r2SCAN on HSE06 geometries gives a substitutional Ti impurity at the Hf site (TiHf) in HfO2 (Pca2_1) (charge -2, spin 1, about C1 symmetry, nucleus: Hf with 7 O at 2.04 to 2.23 Å, 3.88 Å from the atom with the most spin) (remark: hardly checked against measurements for such a metal; the electron may be partly the host's own; the isotropic part lacks core polarization) an isotropic component of the ¹⁷⁷Hf hyperfine tensor of 2.17 MHz and a dipolar ¹⁷⁷Hf hyperfine coupling constant T (A∥ = a_iso + 2T) of 0.12 MHz.

PBEsol on HSE06 geometries predicts that the Al–Ga complex (AlHf–GaHf) in ZrHfO4 (Pc) (polar orthorhombic phase, Hf and Zr in alternate (001) planes, charge -1, spin 1/2, about C1 symmetry, nucleus: Hf with 7 O at 2.05 to 2.30 Å, 3.59 Å from the atom with the most spin) (remark: this charge is never the stable one; the isotropic part lacks core polarization) has an isotropic component of the ¹⁷⁷Hf hyperfine tensor of -9.05 MHz and a dipolar ¹⁷⁷Hf hyperfine coupling constant T (A∥ = a_iso + 2T) of 0.53 MHz.